{"compound": "clean W(110)", "system": "reaction LaCp3 → C15H14La* + H* (by C-H scission; LaCp3 = tris(cyclopentadienyl)lanthanum) at a full inhibitor layer of aniline (bound by aniline → C6H6N* + ½ H2; 2.7 per nm²), less one molecule per cell,, 10 Pa gas pressure, 1.48 nm² cell", "method": "transition-state theory on rev-vdW-DF2//r²SCAN+rVV10", "remark": "not checked against measurements; with estimated vibrations", "Arrhenius activation energy of the reaction from the adsorbed state at 250 °C [eV]": 0.46, "log10 of the rate constant from the adsorbed state in s⁻¹ at 250 °C": 8.7, "decadic logarithm of the reverse reaction rate constant, k in s⁻¹, at 250 °C": 4.0, "lg of the reactive collision probability at the surface at 250 °C": 0.0}
{"compound": "clean Ir(111)", "system": "reaction MoO2Cl2 → MoO2Cl* + Cl* at a full inhibitor layer of butanethiol (bound by BuSH → C4H9S* + ½ H2; 5.7 per nm²), less one molecule per cell,, 10 Pa gas pressure, 1.59 nm² cell", "method": "transition-state theory on optB88-vdW//r²SCAN+rVV10", "remark": "not checked against measurements; from a constrained structure, not a true saddle; the adsorbed precursor is ionized, so this holds only at about one per cell; the top may be a constrained point on the way into the layer; with estimated vibrations", "Arrhenius activation energy of the reaction from the adsorbed state at 400 °C [eV]": 0.58, "log10 of the rate constant from the adsorbed state in s⁻¹ at 400 °C": 7.8, "base-10 logarithm of the per-site forward rate in s⁻¹ at 400 °C, assuming no reverse reaction": 2.8}
{"compound": "amorphous HfO2 with 6.7 OH per nm²", "system": "reaction [C7H17NO2Si]H* + Hf(NMe2)4 → [C7H17NO2Si]Hf(NMe2)3* + HNMe2 (Hf(NMe2)4 = tetrakis(dimethylamido)hafnium) at a full inhibitor layer of (3-aminopropyl)triethoxysilane (bound by APTES + H* → SiC7H18NO2* + C2H6O; 1.7 per nm²), 1.19 nm² cell, gas at 10 Pa", "method": "transition-state theory on rev-vdW-DF2//r²SCAN+rVV10", "remark": "not checked against measurements; one patch of a glass that a learned potential made; with estimated vibrations", "Arrhenius activation energy of the reaction from the adsorbed state at 250 °C [eV]": 0.61, "log10 of the rate constant from the adsorbed state in s⁻¹ at 250 °C": 6.1, "lg of the reactive collision probability at the surface at 250 °C": -7.5}
{"compound": "hydroxylated monoclinic ZrO2(-111), with 4.5 bridging OH per nm², carrying the product of Ru(chd)(CO)3 → Ru(chd)(CO)2* + CO", "system": "reaction Ru(chd)(CO)2* + H2 → Ru(chd)(CO)2(H2) (which leaves the surface), 10 Pa gas pressure, 1.33 nm² cell", "method": "transition-state theory on optB88-vdW//r²SCAN+rVV10", "remark": "not checked against measurements", "Arrhenius activation energy of the reaction from the adsorbed state at 250 °C [eV]": 0.74, "log10 of the rate constant from the adsorbed state in s⁻¹ at 250 °C": 5.3, "decadic logarithm of the reverse reaction rate constant, k in s⁻¹, at 250 °C": 10.6, "Arrhenius desorption energy E_des of the gaseous product, T = 250 °C [eV]": 0.64, "decadic logarithm of the rate constant for release of the gaseous product from the surface in s⁻¹ at 250 °C": 11.5, "lg of the reactive collision probability at the surface at 250 °C": -7.6}
{"compound": "clean TiN(100)", "system": "reaction [CH3S]* + Mo(CO)6 → [CH3S]Mo(CO)5* + CO at a full inhibitor layer of methanethiol (bound by MeSH → CH3S* + ½ H2; 6.2 per nm²), 10 Pa gas pressure, 1.78 nm² cell", "method": "transition-state theory on optB88-vdW//r²SCAN+rVV10", "remark": "not checked against measurements; from a constrained structure, not a true saddle; with estimated vibrations", "Arrhenius activation energy of the reaction from the adsorbed state at 250 °C [eV]": 1.55, "log10 of the rate constant from the adsorbed state in s⁻¹ at 250 °C": -4.3, "decadic logarithm of the reverse reaction rate constant, k in s⁻¹, at 250 °C": 6.2, "lg of the reactive collision probability at the surface at 250 °C": -16.9}
{"compound": "amorphous WO3, OH coverage 4.1 nm⁻² (native WOx model)", "system": "reaction O-H* + MoCl5 → O-MoCl4* + HCl at a full inhibitor layer of acetic acid (bound by AcOH + OH* → C2H3O2* + H2O; 3.4 per nm²), 10 Pa gas pressure, 1.46 nm² cell", "method": "transition-state theory on rev-vdW-DF2//r²SCAN+rVV10", "remark": "not checked against measurements; an unconfirmed saddle; may be too low, as electrons probably enter the slab's coarsely sampled conduction band; one patch of a glass that a learned potential made; with estimated vibrations", "Arrhenius activation energy of the reaction from the adsorbed state at 400 °C [eV]": 1.80, "log10 of the rate constant from the adsorbed state in s⁻¹ at 400 °C": 0.7, "lg of the reactive collision probability at the surface at 400 °C": -11.2}
{"compound": "bare TiSi2(001) in the C54 phase", "system": "reaction Hf(NMe2)4 → C8H23HfN4* + H* (by C-H scission; Hf(NMe2)4 = tetrakis(dimethylamido)hafnium) at a full inhibitor layer of (dimethylamino)trimethylsilane (bound by SiMe3(NMe2) → SiC3H9* + C2H6N*; 1.3 per nm²), 10 Pa gas pressure, 1.57 nm² cell", "method": "transition-state theory on optB88-vdW//r²SCAN+rVV10", "remark": "not checked against measurements; the slab has a lower form; with estimated vibrations", "Arrhenius activation energy of the reaction from the adsorbed state at 250 °C [eV]": 0.92, "log10 of the rate constant from the adsorbed state in s⁻¹ at 250 °C": -0.8, "decadic logarithm of the reverse reaction rate constant, k in s⁻¹, at 250 °C": 9.9, "lg of the reactive collision probability at the surface at 250 °C": -12.2}
{"compound": "Ge(100)-(2×1) with H-Ge-Ge-H surface dimers (one H per dimer atom)", "system": "reaction Ge-H* + PH2(tBu) → Ge-PH(tBu)* + H2 (PH2(tBu) = (tert-butyl)phosphine), 10 Pa gas pressure, 1.28 nm² cell", "method": "transition-state theory on rev-vdW-DF2//r²SCAN+rVV10", "remark": "this method missed its lab check on sticking probabilities; with estimated vibrations", "Arrhenius activation energy of the reaction from the adsorbed state at 250 °C [eV]": 1.64, "log10 of the rate constant from the adsorbed state in s⁻¹ at 250 °C": -3.9, "decadic logarithm of the reverse reaction rate constant, k in s⁻¹, at 250 °C": -5.4, "lg of the reactive collision probability at the surface at 250 °C": -18.0}
{"compound": "amorphous Al2O3 film surface with an areal OH density of 7.2/nm²", "system": "reaction O-H* + ZnEt2 → O-ZnEt* + C2H6 (ZnEt2 = diethylzinc) at a full inhibitor layer of aniline (bound by aniline + OH* → C6H6N* + H2O; 4.5 per nm²), less one molecule per cell,, 10 Pa gas pressure, 1.11 nm² cell", "method": "transition-state theory on ωB97M-V//r²SCAN+rVV10", "remark": "not checked against measurements; crowded by its periodic images; one patch of a glass that a learned potential made; the slab has a lower form; with estimated vibrations", "Arrhenius activation energy of the reaction from the adsorbed state at 250 °C [eV]": 0.83, "log10 of the rate constant from the adsorbed state in s⁻¹ at 250 °C": 2.9}
{"compound": "amorphous InGaZnO4 with 6.9 OH per nm²", "system": "reaction O-H* + HfCp(NMe2)3 → O-Hf(NMe2)3* + CpH (HfCp(NMe2)3 = (cyclopentadienyl)tris(dimethylamido)hafnium), 1.16 nm² cell, gas at 10 Pa", "method": "transition-state theory on r²SCAN+rVV10", "remark": "this method missed its lab check on sticking probabilities; a higher saddle may lie on the way; crowded by its periodic images; one patch of a glass that a learned potential made; the slab has a lower form", "Arrhenius activation energy of the reaction from the adsorbed state at 250 °C [eV]": 0.88, "log10 of the frequency factor for reaction of the adsorbed molecule in s⁻¹ at 250 °C": 14.8, "log10 of the rate constant from the adsorbed state in s⁻¹ at 250 °C": 6.3, "decadic logarithm of the reverse reaction rate constant, k in s⁻¹, at 250 °C": 7.3, "lg of the reactive collision probability at the surface at 250 °C": 0.0}
{"compound": "a-Ta2O5 (4.7 OH nm⁻²) bearing O-Ru(cymene)(chd·H)* from O-H* + Ru(cymene)(chd) → O-Ru(cymene)(chd·H)*", "system": "reaction Ru(cymene)(chd·H)* + H2 → RuH(cymene)* + chd·H2, 10 Pa gas pressure, 1.27 nm² cell", "method": "transition-state theory on r²SCAN+rVV10", "remark": "not checked against measurements; a higher saddle may lie on the way; a lower path may exist; one patch of a glass that a learned potential made; other bonds change too; the saddle may be that of another motion; the slab has a lower form", "Arrhenius activation energy of the reaction from the adsorbed state at 250 °C [eV]": 1.05, "log10 of the frequency factor for reaction of the adsorbed molecule in s⁻¹ at 250 °C": 11.8, "log10 of the rate constant from the adsorbed state in s⁻¹ at 250 °C": 1.7, "decadic logarithm of the reverse reaction rate constant, k in s⁻¹, at 250 °C": 8.6, "lg of the reactive collision probability at the surface at 250 °C": -11.3}
{"compound": "model of the native oxide film on cobalt, wurtzite CoO(0001) with bridging OH at a surface density of 5.7 nm⁻²", "system": "reaction Ru(EtCp)2 → C14H17Ru* + H* (by C-H scission, and then H2O leaves to the gas; Ru(EtCp)2 = bis(ethylcyclopentadienyl)ruthenium) at a full inhibitor layer of (dimethylamino)trimethylsilane (bound by SiMe3(NMe2) + H* → SiC3H9* + C2H7N; 2.8 per nm²), less one molecule per cell,, 10 Pa gas pressure, 1.40 nm² cell", "method": "transition-state theory on optB88-vdW//r²SCAN+rVV10", "remark": "not checked against measurements; this method nearly closes the oxide's gap; with estimated vibrations", "Arrhenius activation energy of the reaction from the adsorbed state at 250 °C [eV]": 0.77, "log10 of the rate constant from the adsorbed state in s⁻¹ at 250 °C": 5.1, "decadic logarithm of the reverse reaction rate constant, k in s⁻¹, at 250 °C": 11.5, "Arrhenius desorption energy E_des of the gaseous product, T = 250 °C [eV]": 0.49, "decadic logarithm of the rate constant for release of the gaseous product from the surface in s⁻¹ at 250 °C": 12.4, "lg of the reactive collision probability at the surface at 250 °C": -2.8}
{"compound": "clean Cu(111)", "system": "reaction C5H7N2* + H2 → IMe + H* at a full inhibitor layer of 1,3-dimethylimidazol-2-ylidene (bound by IMe → C5H7N2* + ½ H2; 3.4 per nm²), 10 Pa gas pressure, 1.48 nm² cell", "method": "transition-state theory on optB88-vdW//r²SCAN+rVV10", "remark": "r2SCAN+rVV10 missed its lab check on layers' densities and losses; a higher saddle may lie on the way", "Arrhenius activation energy of the reaction from the adsorbed state at 250 °C [eV]": 0.99, "log10 of the rate constant from the adsorbed state in s⁻¹ at 250 °C": 0.9, "decadic logarithm of the reverse reaction rate constant, k in s⁻¹, at 250 °C": -1.7, "lg of the reactive collision probability at the surface at 250 °C": -11.4}
{"compound": "NH2/NH-terminated amorphous Si3N4 (4.3 NH2/nm², 4.3 NH/nm²)", "system": "reaction [C4H10O3Si]H* + MoCl5 → [C4H10O3Si]MoCl4* + HCl at a full inhibitor layer of butyltrihydroxysilane (bound by Si(nBu)(OH)3 + NH2* → SiC4H11O3* + NH3; 3.4 per nm²), 10 Pa gas pressure, 1.16 nm² cell", "method": "transition-state theory on optB88-vdW//r²SCAN+rVV10", "remark": "not checked against measurements; from a constrained structure, not a true saddle; its edge-sharing tetrahedra may be unusually reactive; its electronic state is in doubt; one patch of a glass that a learned potential made; the slab has a lower form; with estimated vibrations", "Arrhenius activation energy of the reaction from the adsorbed state at 400 °C [eV]": 0.88, "log10 of the rate constant from the adsorbed state in s⁻¹ at 400 °C": 4.1}
{"compound": "amorphous MoO3 with an OH density of 4.1 nm⁻², as a model of native Mo oxide", "system": "reaction O-H* + Ru(tmm)(CO)3 → O-Ru(CO)3(tmm·H)* (Ru(tmm)(CO)3 = tricarbonyl(trimethylenemethane)ruthenium) at a full inhibitor layer of aniline (bound by aniline + OH* → C6H6N* + H2O; 2.7 per nm²), less one molecule per cell,, 10 Pa gas pressure, 1.46 nm² cell", "method": "transition-state theory on optB88-vdW//r²SCAN+rVV10", "remark": "not checked against measurements; from a constrained structure, not a true saddle; one patch of a glass that a learned potential made; with estimated vibrations", "Arrhenius activation energy of the reaction from the adsorbed state at 250 °C [eV]": 1.07, "log10 of the rate constant from the adsorbed state in s⁻¹ at 250 °C": 2.8, "base-10 logarithm of the per-site forward rate in s⁻¹ at 250 °C, assuming no reverse reaction": 0.1}
{"compound": "Si(100)-(2×1) with H-Si-Si-H surface dimers (one H per dimer atom)", "system": "reaction C4H10O3P* + H2O → BuPO3H2 + OH* at a full inhibitor layer of butylphosphonic acid (bound by BuPO3H2 + H* → PC4H10O3* + H2; 5.1 per nm²), 10 Pa gas pressure, 1.18 nm² cell", "method": "transition-state theory on HSE06-D3(BJ)//r²SCAN+rVV10", "remark": "r2SCAN+rVV10 missed its lab check on layers' densities and losses", "Arrhenius activation energy of the reaction from the adsorbed state at 250 °C [eV]": 1.03, "log10 of the rate constant from the adsorbed state in s⁻¹ at 250 °C": 2.0, "decadic logarithm of the reverse reaction rate constant, k in s⁻¹, at 250 °C": -0.2, "Arrhenius desorption energy E_des of the gaseous product, T = 250 °C [eV]": 1.24, "decadic logarithm of the rate constant for release of the gaseous product from the surface in s⁻¹ at 250 °C": 8.9, "lg of the reactive collision probability at the surface at 250 °C": -11.9}
{"compound": "clean Ru(10-10)", "system": "reaction MoCl5 → MoCl4* + Cl* at a full inhibitor layer of (dimethylamino)trimethylsilane (bound by SiMe3(NMe2) → SiC5H14N* + ½ H2; 2.2 per nm²), 10 Pa gas pressure, 0.92 nm² cell", "method": "transition-state theory on r²SCAN+rVV10", "remark": "not checked against measurements; r2SCAN+rVV10's magnetism here may be an artefact; with estimated vibrations", "Arrhenius activation energy of the reaction from the adsorbed state at 400 °C [eV]": 0.43, "log10 of the frequency factor for reaction of the adsorbed molecule in s⁻¹ at 400 °C": 13.2, "log10 of the rate constant from the adsorbed state in s⁻¹ at 400 °C": 10.0, "decadic logarithm of the reverse reaction rate constant, k in s⁻¹, at 400 °C": 12.6, "base-10 logarithm of the per-site forward rate in s⁻¹ at 400 °C, assuming no reverse reaction": 4.1}
{"compound": "H-passivated 4H-SiC(0001) with one H atom per top-layer Si", "system": "reaction Ru(dmbd)(CO)3 → Ru(dmbd)(CO)2* + CO (Ru(dmbd)(CO)3 = tricarbonyl(2,3-dimethylbutadiene)ruthenium), 10 Pa gas pressure, 0.98 nm² cell", "method": "transition-state theory on optB88-vdW//r²SCAN+rVV10", "remark": "r2SCAN+rVV10 missed its lab check on sticking probabilities; on the hexagonally stacked one of this polytype's two terraces", "Arrhenius activation energy of the reaction from the adsorbed state at 250 °C [eV]": 1.60, "log10 of the rate constant from the adsorbed state in s⁻¹ at 250 °C": -1.8, "decadic logarithm of the reverse reaction rate constant, k in s⁻¹, at 250 °C": 9.8, "lg of the reactive collision probability at the surface at 250 °C": -14.6}
{"compound": "hydroxylated wurtzite ZnO(0001) (5.6 bridging OH/nm²)", "system": "reaction O-H* + Hf(NMe2)4 → O-Hf(NMe2)3* + HNMe2 (Hf(NMe2)4 = tetrakis(dimethylamido)hafnium) at a full inhibitor layer of aniline (bound by aniline + OH* → C6H6N* + H2O; 4.9 per nm²), 10 Pa gas pressure, 1.44 nm² cell", "method": "transition-state theory on optB88-vdW//r²SCAN+rVV10", "remark": "not checked against measurements; from a constrained structure, not a true saddle; the polar slab has an unscreened field; with estimated vibrations", "Arrhenius activation energy of the reaction from the adsorbed state at 250 °C [eV]": 6.89, "log10 of the rate constant from the adsorbed state in s⁻¹ at 250 °C": -58.8, "lg of the reactive collision probability at the surface at 250 °C": -70.5}
{"compound": "clean Co(0001)", "system": "reaction CoCp(CO)2 → Co(CO)2* + C5H5* (CoCp(CO)2 = dicarbonyl(cyclopentadienyl)cobalt) at a full inhibitor layer of butanethiol (bound by BuSH → C4H9S* + ½ H2; 6.1 per nm²), 10 Pa gas pressure, 1.47 nm² cell", "method": "transition-state theory on r²SCAN+rVV10", "remark": "not checked against measurements; from a constrained structure, not a true saddle; the inhibitors move aside, over an unknown barrier; the top may be a constrained point on the way into the layer; with estimated vibrations", "Arrhenius activation energy of the reaction from the adsorbed state at 250 °C [eV]": 3.63, "log10 of the rate constant from the adsorbed state in s⁻¹ at 250 °C": -23.0, "lg of the reactive collision probability at the surface at 250 °C": -37.7}
{"compound": "Mo(110) surface covered by half a monolayer of oxygen on triply coordinated sites in a (2×1) pattern", "system": "reaction Ru(EtCp)2 → C14H17Ru* + H* (by C-H scission, on the surface's metal atoms; Ru(EtCp)2 = bis(ethylcyclopentadienyl)ruthenium) at a full inhibitor layer of aniline (bound by aniline → C6H6N* + ½ H2; 3.9 per nm²), less one molecule per cell,, 10 Pa gas pressure, 1.82 nm² cell", "method": "transition-state theory on optB88-vdW//r²SCAN+rVV10", "remark": "not checked against measurements; with estimated vibrations", "Arrhenius activation energy of the reaction from the adsorbed state at 250 °C [eV]": 1.42, "log10 of the rate constant from the adsorbed state in s⁻¹ at 250 °C": -0.2, "decadic logarithm of the reverse reaction rate constant, k in s⁻¹, at 250 °C": 6.9, "lg of the reactive collision probability at the surface at 250 °C": -10.1}
{"compound": "amorphous SiO2 film surface with an areal OH density of 4.1/nm²", "system": "reaction O-H* + SiH2I2 → O-SiH2I* + HI at a full inhibitor layer of (dimethylamino)trimethylsilane (bound by SiMe3(NMe2) + H* → SiC3H9* + C2H7N; 2.8 per nm²), 10 Pa gas pressure, 1.45 nm² cell", "method": "transition-state theory on optB88-vdW//r²SCAN+rVV10", "remark": "not checked against measurements; one patch of a glass that a learned potential made; the slab has a lower form; with estimated vibrations", "Arrhenius activation energy of the reaction from the adsorbed state at 400 °C [eV]": 1.54, "log10 of the rate constant from the adsorbed state in s⁻¹ at 400 °C": 0.5, "decadic logarithm of the reverse reaction rate constant, k in s⁻¹, at 400 °C": -0.3, "lg of the reactive collision probability at the surface at 400 °C": -13.2}
{"compound": "distorted cubic TaN(100), bare", "system": "reaction [C2H3O2]* + HfCl4 → Cl* + [C2H3O2]HfCl3* at a full inhibitor layer of acetic acid (bound by AcOH → C2H3O2* + ½ H2; 5.2 per nm²), 10 Pa gas pressure, 1.54 nm² cell", "method": "transition-state theory on rev-vdW-DF2//r²SCAN+rVV10", "remark": "not checked against measurements; its electronic state is in doubt; the ideal slab's distortion is peculiar to this cell; with estimated vibrations", "Arrhenius activation energy of the reaction from the adsorbed state at 250 °C [eV]": 1.03, "log10 of the rate constant from the adsorbed state in s⁻¹ at 250 °C": 1.7, "base-10 logarithm of the per-site forward rate in s⁻¹ at 250 °C, assuming no reverse reaction": -8.9}
{"compound": "uncovered t-W2N(001), β-Mo2N prototype", "system": "reaction Ru(EtCp)2 → C14H17Ru* + H* (by C-H scission, on the surface's metal atoms; Ru(EtCp)2 = bis(ethylcyclopentadienyl)ruthenium) at a full inhibitor layer of (dimethylamino)trimethylsilane (bound by SiMe3(NMe2) → SiC5H14N* + ½ H2; 2.0 per nm²), 10 Pa gas pressure, 1.46 nm² cell", "method": "transition-state theory on rev-vdW-DF2//r²SCAN+rVV10", "remark": "not checked against measurements; its electronic state is in doubt; the slab has a lower form; the top may be a constrained point on the way into the layer; with estimated vibrations", "Arrhenius activation energy of the reaction from the adsorbed state at 250 °C [eV]": 1.39, "log10 of the rate constant from the adsorbed state in s⁻¹ at 250 °C": -1.6, "decadic logarithm of the reverse reaction rate constant, k in s⁻¹, at 250 °C": 9.2, "lg of the reactive collision probability at the surface at 250 °C": -12.2}